Simulation summary

[harmonic transition-state theory on r2SCAN+rVV10//rev-vdW-DF2] the reaction Ti(N(CH3)2)Cp(NH)* → TiCp(NH)* + N(CH3)2* on N/Ti-terminated TiN(100) (remark: the same calculation in rev-vdW-DF2 missed its lab check on barriers): log10 of the forward rate constant in s⁻¹ (200 °C) = -5.9, log10 of the forward rate constant in s⁻¹ (300 °C) = -2.5, log10 of the forward rate constant in s⁻¹ (400 °C) = -0.1, log10 of the backward rate constant in s⁻¹ (300 °C, per site at unit coverages) = 5.6
[harmonic transition-state theory on r2SCAN+rVV10//rev-vdW-DF2] bond scission of adsorbed CH3CHOH that gives CH3CHO* and H* on copper (111) (remark: the same calculation in rev-vdW-DF2 missed its lab check on barriers): log10 of the forward rate constant in s⁻¹ (200 °C) = 7.5, log10 of the forward rate constant in s⁻¹ (300 °C) = 8.8, log10 of the forward rate constant in s⁻¹ (400 °C) = 9.7, log10 of the backward rate constant in s⁻¹ (300 °C, per site at unit coverages) = 3.4
[harmonic transition-state theory on rev-vdW-DF2] reaction Ni(acac)2* + H* → Ni(acac)* + Hacac* on Ni/Si-terminated NiSi(111), Hacac: acetylacetone (enol), acac: acetylacetonate (remark: this method missed its lab check on barriers; an adsorbed state has a lower form, perhaps behind a barrier; only an estimate, as no saddle converged): log10 of the forward rate constant in s⁻¹ (200 °C, per site at unit coverages) = 4.4, log10 of the forward rate constant in s⁻¹ (300 °C, per site at unit coverages) = 5.7, log10 of the forward rate constant in s⁻¹ (400 °C, per site at unit coverages) = 6.7
[harmonic transition-state theory on RPBE//rev-vdW-DF2] iodine transfer from adsorbed MoOI4 to the Si-terminated (10-11) surface of hexagonal MoSi2 to form adsorbed MoOI3 (remark: the saddle has no imaginary mode on a rigid slab; the saddle is mainly another motion than the bond's breaking; further bonds break past the saddle): log10 of the forward rate constant in s⁻¹ (200 °C) = 10.7, log10 of the forward rate constant in s⁻¹ (300 °C) = 11.0, log10 of the forward rate constant in s⁻¹ (400 °C) = 11.3, log10 of the reaction probability per collision from the gas (300 °C) = 0.0
[harmonic transition-state theory on r2SCAN+rVV10//rev-vdW-DF2] reaction AlH(Cp)* → AlH* + (Cp)* on Al-terminated Al3Ti(110) (remark: the same calculation in rev-vdW-DF2 missed its lab check on barriers; the saddle has no imaginary mode on a rigid slab): log10 of the forward rate constant in s⁻¹ (200 °C) = 6.0, log10 of the forward rate constant in s⁻¹ (300 °C) = 7.2, log10 of the forward rate constant in s⁻¹ (400 °C) = 8.1, log10 of the backward rate constant in s⁻¹ (300 °C, per site at unit coverages) = 10.5
[harmonic transition-state theory on RPBE//rev-vdW-DF2] reaction IrCp(CO)2* → Ir(cyclo[CCHCHCHCH])(CO)2* + H* on Al/Ir-terminated IrAl(110): log10 of the forward rate constant in s⁻¹ (200 °C) = 4.3, log10 of the forward rate constant in s⁻¹ (300 °C) = 5.7, log10 of the forward rate constant in s⁻¹ (400 °C) = 6.8, log10 of the backward rate constant in s⁻¹ (300 °C, per site at unit coverages) = 3.3, log10 of the reaction probability per collision from the gas (300 °C) = -2.6
[harmonic transition-state theory on rev-vdW-DF2] CHCHCC(ads) → CCHCC(ads) + H(ads) on CoAl(110) with mixed Al/Co termination (remark: this method missed its lab check on barriers): log10 of the forward rate constant in s⁻¹ (200 °C) = 9.1, log10 of the forward rate constant in s⁻¹ (300 °C) = 9.9, log10 of the forward rate constant in s⁻¹ (400 °C) = 10.5, log10 of the backward rate constant in s⁻¹ (300 °C, per site at unit coverages) = 6.9
[harmonic transition-state theory on r2SCAN+rVV10//rev-vdW-DF2] surface reaction CO(ads) → C(ads) + O(ads) on Rh(211) with 7.5 preadsorbed O atoms per nm², periodic surface cell of 1.07 square nanometres (remark: the same calculation in rev-vdW-DF2 missed its lab check on clean surfaces' barriers; the layer rearranges into a higher form than its reference, and a lower one may exist; the barrier may be too low, as DFT didn't follow the whole path; the slab's lower magnetic state isn't used): log10 of the forward rate constant in s⁻¹ (200 °C) = -17.6, log10 of the forward rate constant in s⁻¹ (300 °C) = -12.5, log10 of the forward rate constant in s⁻¹ (400 °C) = -8.9, log10 of the backward rate constant in s⁻¹ (300 °C, per site at unit coverages) = 0.3, log10 of the reaction probability per collision from the gas (300 °C, if the layer doesn't block it) = -12.5
[harmonic transition-state theory on rev-vdW-DF2] the reaction SiOC(CH3)(CHC(CH3)(O))* → acac* + Si* on Co/Si-terminated CoSi(100), acac: acetylacetonate (remark: this method missed its lab check on barriers): log10 of the forward rate constant in s⁻¹ (200 °C) = 4.2, log10 of the forward rate constant in s⁻¹ (300 °C) = 5.8, log10 of the forward rate constant in s⁻¹ (400 °C) = 6.9, log10 of the backward rate constant in s⁻¹ (300 °C, per site at unit coverages) = 6.4
[harmonic transition-state theory on optB88-vdW//rev-vdW-DF2] reaction Ru(Cp)* → Ru* + (Cp)* on Ru(10-11) (remark: the same calculation in rev-vdW-DF2 missed its lab check on barriers; the saddle has no imaginary mode on a rigid slab; the barrier may be too low, as DFT didn't follow the whole path; DFT didn't follow the whole path): log10 of the forward rate constant in s⁻¹ (200 °C) = 3.7, log10 of the forward rate constant in s⁻¹ (300 °C) = 5.1, log10 of the forward rate constant in s⁻¹ (400 °C) = 6.1, log10 of the backward rate constant in s⁻¹ (300 °C, per site at unit coverages) = 5.1
[harmonic transition-state theory on RPBE//rev-vdW-DF2] PF2(ads) → PF(ads) + F(ads) on RhAl(110) with mixed Al/Rh termination (remark: the saddle has no imaginary mode on a rigid slab): log10 of the forward rate constant in s⁻¹ (200 °C) = 8.9, log10 of the forward rate constant in s⁻¹ (300 °C) = 9.7, log10 of the forward rate constant in s⁻¹ (400 °C) = 10.2, log10 of the backward rate constant in s⁻¹ (300 °C, per site at unit coverages) = 9.7
[harmonic transition-state theory on RPBE//rev-vdW-DF2] surface reaction SiClF* → SiCl* + F* on the Si-terminated IrSi(011) surface (axes b < a < c): log10 of the forward rate constant in s⁻¹ (200 °C) = 8.4, log10 of the forward rate constant in s⁻¹ (300 °C) = 9.2, log10 of the forward rate constant in s⁻¹ (400 °C) = 9.7, log10 of the backward rate constant in s⁻¹ (300 °C, per site at unit coverages) = 7.9
[harmonic transition-state theory on r2SCAN+rVV10//rev-vdW-DF2] CHNH2(ads) → CHNH(ads) + H(ads) on Ti5Si3(0001) with mixed Si/Ti termination (remark: the same calculation in rev-vdW-DF2 missed its lab check on barriers; run without spin, with rev-vdW-DF2's change with spin added; the program warned about an electronic state): log10 of the forward rate constant in s⁻¹ (200 °C) = 1.3, log10 of the forward rate constant in s⁻¹ (300 °C) = 3.4, log10 of the forward rate constant in s⁻¹ (400 °C) = 4.8, log10 of the backward rate constant in s⁻¹ (300 °C, per site at unit coverages) = -13.1
[harmonic transition-state theory on rev-vdW-DF2] reaction acac* → CH3C(O)CHC(CH2)O* + H* on Si-terminated MnP-type RhSi(011) (axes b < a < c), acac: acetylacetonate (remark: this method missed its lab check on barriers): log10 of the forward rate constant in s⁻¹ (200 °C) = 9.2, log10 of the forward rate constant in s⁻¹ (300 °C) = 10.0, log10 of the forward rate constant in s⁻¹ (400 °C) = 10.5, log10 of the backward rate constant in s⁻¹ (300 °C, per site at unit coverages) = 6.8
[harmonic transition-state theory on rev-vdW-DF2] the reaction CH3OH* → CH2OH* + H* on Si-terminated C54-TiSi2(111) (remark: this method missed its lab check on barriers): log10 of the forward rate constant in s⁻¹ (200 °C) = -0.8, log10 of the forward rate constant in s⁻¹ (300 °C) = 1.4, log10 of the forward rate constant in s⁻¹ (400 °C) = 3.1, log10 of the backward rate constant in s⁻¹ (300 °C, per site at unit coverages) = 2.7, log10 of the reaction probability per collision from the gas (300 °C) = -11.2
[harmonic transition-state theory on r2SCAN+rVV10//rev-vdW-DF2] MoF6* + H* → MoF5* + HF* on Mo(111) (remark: the same calculation in rev-vdW-DF2 missed its lab check on barriers; only an estimate, as no saddle converged; further bonds break past the saddle): log10 of the forward rate constant in s⁻¹ (200 °C, per site at unit coverages) = 10.9, log10 of the forward rate constant in s⁻¹ (300 °C, per site at unit coverages) = 11.0, log10 of the forward rate constant in s⁻¹ (400 °C, per site at unit coverages) = 11.0, log10 of the backward rate constant in s⁻¹ (300 °C, per site at unit coverages) = 5.9
[harmonic transition-state theory on optB88-vdW//rev-vdW-DF2] the reaction Al(CH3)2Cl* → Al(CH3)2* + Cl* on Al-terminated θ-CuAl2(001) precovered with 6.8 CH3 per nm², 1.46 nm² cell (remark: the same calculation in rev-vdW-DF2 missed its lab check on clean surfaces' barriers; the surface itself rearranges; the layer rearranges into a higher form than its reference, and a lower one may exist; the saddle is mainly another motion than the bond's breaking): log10 of the forward rate constant in s⁻¹ (200 °C) = -0.6, log10 of the forward rate constant in s⁻¹ (300 °C) = 1.4, log10 of the forward rate constant in s⁻¹ (400 °C) = 2.8, log10 of the backward rate constant in s⁻¹ (300 °C, per site at unit coverages) = 8.8, log10 of the reaction probability per collision from the gas (300 °C, if the layer doesn't block it) = -10.0
[harmonic transition-state theory on RPBE//rev-vdW-DF2] bond scission of adsorbed CH2CO that gives CH2C* and O* on nickel (111): log10 of the forward rate constant in s⁻¹ (200 °C) = 1.3, log10 of the forward rate constant in s⁻¹ (300 °C) = 3.3, log10 of the forward rate constant in s⁻¹ (400 °C) = 4.7, log10 of the backward rate constant in s⁻¹ (300 °C, per site at unit coverages) = 0.1, log10 of the reaction probability per collision from the gas (300 °C) = -11.0
[harmonic transition-state theory on RPBE//rev-vdW-DF2] the reaction HCN* → CN* + H* on N-terminated ε-TaN(10-11): log10 of the forward rate constant in s⁻¹ (200 °C) = 3.4, log10 of the forward rate constant in s⁻¹ (300 °C) = 5.2, log10 of the forward rate constant in s⁻¹ (400 °C) = 6.4, log10 of the backward rate constant in s⁻¹ (300 °C, per site at unit coverages) = 3.9, log10 of the reaction probability per collision from the gas (300 °C) = 0.0
[harmonic transition-state theory on rev-vdW-DF2] bond scission of adsorbed WO3 that gives WO2* and O* on tungsten (110) (remark: this method missed its lab check on barriers): log10 of the forward rate constant in s⁻¹ (200 °C) = 7.1, log10 of the forward rate constant in s⁻¹ (300 °C) = 8.0, log10 of the forward rate constant in s⁻¹ (400 °C) = 8.6, log10 of the backward rate constant in s⁻¹ (300 °C, per site at unit coverages) = -0.6, log10 of the reaction probability per collision from the gas (300 °C) = 0.0
[harmonic transition-state theory on r2SCAN+rVV10//rev-vdW-DF2] reaction C6H6* → cyclo[CCHCHCHCHCH]* + H* on Al-terminated γ-TiAl(110) (remark: the same calculation in rev-vdW-DF2 missed its lab check on barriers; the slab's lower magnetic state isn't used): log10 of the forward rate constant in s⁻¹ (200 °C) = -1.0, log10 of the forward rate constant in s⁻¹ (300 °C) = 1.4, log10 of the forward rate constant in s⁻¹ (400 °C) = 3.0, log10 of the backward rate constant in s⁻¹ (300 °C, per site at unit coverages) = 2.8, log10 of the reaction probability per collision from the gas (300 °C) = -9.7
[harmonic transition-state theory on RPBE//rev-vdW-DF2] surface reaction SiH2I* → SiH2* + I* on the Si-terminated PtSi(011) surface (axes b < a < c): log10 of the forward rate constant in s⁻¹ (200 °C) = 7.3, log10 of the forward rate constant in s⁻¹ (300 °C) = 8.2, log10 of the forward rate constant in s⁻¹ (400 °C) = 8.9, log10 of the backward rate constant in s⁻¹ (300 °C, per site at unit coverages) = 7.0
[harmonic transition-state theory on r2SCAN+rVV10//rev-vdW-DF2] dissociation of adsorbed CH3CH(CH3)NCHCNCH(CH3)CH3 into CH3CH(CH3)NCHCNC(CH3)CH3* and H* on Si-terminated NiSi2(111) (remark: the same calculation in rev-vdW-DF2 missed its lab check on barriers): log10 of the forward rate constant in s⁻¹ (200 °C) = 7.3, log10 of the forward rate constant in s⁻¹ (300 °C) = 8.3, log10 of the forward rate constant in s⁻¹ (400 °C) = 9.0, log10 of the backward rate constant in s⁻¹ (300 °C, per site at unit coverages) = 10.1
[harmonic transition-state theory on RPBE//rev-vdW-DF2] reaction Ir(cod)* → Ir(cyclo[CCH2CH2CHCHCH2CH2CH])* + H* on Ir(211), cod: 1,5-cyclooctadiene: log10 of the forward rate constant in s⁻¹ (200 °C) = 11.1, log10 of the forward rate constant in s⁻¹ (300 °C) = 11.4, log10 of the forward rate constant in s⁻¹ (400 °C) = 11.6, log10 of the backward rate constant in s⁻¹ (300 °C, per site at unit coverages) = 6.0
[harmonic transition-state theory on r2SCAN+rVV10//rev-vdW-DF2] reaction NbH2(Cp)* → NbH(Cp)* + H* on Si-terminated NbSi2(10-12) (remark: the same calculation in rev-vdW-DF2 missed its lab check on barriers; the surface itself rearranges): log10 of the forward rate constant in s⁻¹ (200 °C) = 12.0, log10 of the forward rate constant in s⁻¹ (300 °C) = 12.2, log10 of the forward rate constant in s⁻¹ (400 °C) = 12.4
[harmonic transition-state theory on rev-vdW-DF2] the reaction RuF5* → RuF4* + F* on Al-terminated RuAl(100) (remark: this method missed its lab check on barriers; it probably has a faster way to split): log10 of the forward rate constant in s⁻¹ (200 °C) = 6.9, log10 of the forward rate constant in s⁻¹ (300 °C) = 8.1, log10 of the forward rate constant in s⁻¹ (400 °C) = 8.9, log10 of the backward rate constant in s⁻¹ (300 °C, per site at unit coverages) = -8.5, log10 of the reaction probability per collision from the gas (300 °C) = 0.0
[harmonic transition-state theory on rev-vdW-DF2] splitting of surface-bound Mo(NH2) into surface-bound Mo(NH) and one hydrogen adatom on the (001) face of beta-Mo2N terminated by molybdenum and nitrogen (remark: this method missed its lab check on barriers): log10 of the forward rate constant in s⁻¹ (200 °C) = 1.9, log10 of the forward rate constant in s⁻¹ (300 °C) = 4.0, log10 of the forward rate constant in s⁻¹ (400 °C) = 5.4
[harmonic transition-state theory on rev-vdW-DF2] AlHCl(ads) → AlCl(ads) + H(ads) on Al3Sc(111) with mixed Al/Sc termination (remark: this method missed its lab check on barriers): log10 of the forward rate constant in s⁻¹ (200 °C) = 9.1, log10 of the forward rate constant in s⁻¹ (300 °C) = 9.8, log10 of the forward rate constant in s⁻¹ (400 °C) = 10.4, log10 of the backward rate constant in s⁻¹ (300 °C, per site at unit coverages) = 8.6
[harmonic transition-state theory on r2SCAN+rVV10//rev-vdW-DF2] surface reaction Ta(CH3O)2* + H* → Ta(CH3O)* + CH3OH* on the Al-terminated Al3Ta(110) surface (remark: the same calculation in rev-vdW-DF2 missed its lab check on barriers; the saddle is only one stage's, and another may be higher; DFT didn't follow the whole path): log10 of the forward rate constant in s⁻¹ (200 °C, per site at unit coverages) = -4.5, log10 of the forward rate constant in s⁻¹ (300 °C, per site at unit coverages) = -1.3, log10 of the forward rate constant in s⁻¹ (400 °C, per site at unit coverages) = 1.0, log10 of the backward rate constant in s⁻¹ (300 °C, per site at unit coverages) = 8.1
[harmonic transition-state theory on r2SCAN+rVV10//rev-vdW-DF2] the reaction HfCpN* → HfN* + (Cp)* on Hf/N-terminated HfN(100) (remark: the same calculation in rev-vdW-DF2 missed its lab check on barriers; the program warned about an electronic state; DFT didn't follow the whole path): log10 of the forward rate constant in s⁻¹ (200 °C) = 3.3, log10 of the forward rate constant in s⁻¹ (300 °C) = 4.9, log10 of the forward rate constant in s⁻¹ (400 °C) = 6.0, log10 of the backward rate constant in s⁻¹ (300 °C, per site at unit coverages) = 9.2
[harmonic transition-state theory on rev-vdW-DF2] the reaction SiCl2F2* → SiCl2F* + F* on Si-terminated TaSi2(10-12) (remark: this method missed its lab check on barriers; the saddle is mainly another motion than the bond's breaking): log10 of the forward rate constant in s⁻¹ (200 °C) = 4.7, log10 of the forward rate constant in s⁻¹ (300 °C) = 5.9, log10 of the forward rate constant in s⁻¹ (400 °C) = 6.8, log10 of the backward rate constant in s⁻¹ (300 °C, per site at unit coverages) = 2.5, log10 of the reaction probability per collision from the gas (300 °C) = -7.6
[harmonic transition-state theory on optB88-vdW//rev-vdW-DF2] CH3CH(CH)NC(CH3)O* + O* → CH3CH(C)NC(CH3)O* + OH* on Co(0001) (remark: the same calculation in rev-vdW-DF2 missed its lab check on barriers): log10 of the forward rate constant in s⁻¹ (200 °C, per site at unit coverages) = 1.1, log10 of the forward rate constant in s⁻¹ (300 °C, per site at unit coverages) = 3.3, log10 of the forward rate constant in s⁻¹ (400 °C, per site at unit coverages) = 4.8, log10 of the backward rate constant in s⁻¹ (300 °C, per site at unit coverages) = 4.8